Simulation summary

| compound | system | theory | Ti–O distance to the leaving group [Å] |
|---|---|---|---|
| the second intermediate in the aqueous cleavage of the Ti-O bond of Ti(OH)F2-OTi(OH)3 (a cluster model of TiO2) by H2O2 (keeping its O-O bond) | 3 further explicit waters, etchant at 1 mol/L, a path on which the metal first binds the new group; at this point: with the bond whole and a new group other than water on the metal | B3LYP-D4/C-PCM | 1.885 |
| second intermediate of Ti-O bond breaking in the aqueous etching of TiO₂ by HF (modeled with the TiF₃-OTi(OH)₃ cluster) | 3 further explicit waters, etchant at 1 mol/L, a path on which the metal first binds the new group; at this point: with the bond whole and a new group other than water on the metal | B3LYP-D4/C-PCM | 2.041 |
| the fourth intermediate in the aqueous cleavage of the Ti-O bond of TiF3-OSi(OH)3 (a cluster model of a silicate of Ti) by H2O2 (keeping its O-O bond) | 3 further explicit waters, etchant at 1 mol/L, a path on which the metal first binds the new group; at this point: with the bond whole and a new group other than water on the metal | B3LYP-D4/C-PCM | 2.434 |